Within HSE06 hybrid DFT, orthorhombic AlCuPtAg (space group Pmmm, #47) (remark: doubtful: the cell and its end members may not have kept one structure) is found to have a mixing energy relative to Pt2CuAl and Ag2CuAl in the P4/mmm structure of 16.39 meV/atom.